Simulation summary

* EuRu2As2(101) surface (I4/mmm), 3.9 Å film: r2SCAN E_vac − E_F 4.45 eV